DFT results

* GaPd2Sr(10-10) surface (space group P63/mmc), 3.8 Å film: r²SCAN work function 2.9 eV
* SrZrGeO5 (space group C2/c), Bi substituting for Zr, 1 in 4: GGA-PBEsol substitution energy 7.9 eV